[r2SCAN+rVV10] amorphous SiO₂ with 4.1×10¹⁴ OH/cm², reaction O-H* + SiPh(OMe)3 → O-SiPh(OMe)2* + MeOH (SiPh(OMe)3 = trimethoxy(phenyl)silane), 1.45 nm² periodic slab model (remark: one patch of a glass that a learned potential made; the slab has a lower form): H–O separation at the saddle point for the bond that forms = 1.09 Å, Si–O separation at the saddle point for the bond that forms = 2.07 Å, d_TS(O–H) of the bond cleaved in the reaction = 1.34 Å, d_TS(Si–O) of the bond cleaved in the reaction = 1.77 Å, lower limit on the imaginary-mode wavenumber at the TS = 511 cm⁻¹, ZPE correction to E_TS (reference: separated reactants) = 0.03 eV